{"formula": "molybdenum(IV) sulfide", "sg": "P6₃/mmc", "case": "polytype 2H, tensile axis [21̄1̄0], other σ_ij = 0", "xc": "r2SCAN+rVV10", "gap between the layers (at 0% tensile strain) [Å]": 3.103, "gap between the layers (at 1% tensile strain) [Å]": 3.102, "gap between the layers (at 2.5% tensile strain) [Å]": 3.099, "gap between the layers (at 5% tensile strain) [Å]": 3.090, "gap between the layers (at 7.5% tensile strain) [Å]": 3.080, "gap between the layers (at 10% tensile strain) [Å]": 3.071}
{"formula": "tungsten(IV) selenide", "sg": "P6₃/mmc", "case": "2H, relaxed (pure) shear in the (0001)[11̄00] system", "xc": "r2SCAN+rVV10", "gap between the layers (at 5.2% shear strain) [Å]": 3.312, "gap between the layers (at 6.1% shear strain) [Å]": 3.338, "gap between the layers (at 7% shear strain) [Å]": 3.365, "gap between the layers (at 10.5% shear strain) [Å]": 3.396}